First-principles data

CuInTiSe2S (space group Cmcm) | r2SCAN meta-GGA | average QTAIM atomic volume of Cu 12.2 Å³ | average QTAIM atomic volume of In 24.0 Å³ | average QTAIM atomic volume of Ti 9.8 Å³ | average QTAIM atomic volume of Se 27.7 Å³ | average QTAIM atomic volume of S 21.8 Å³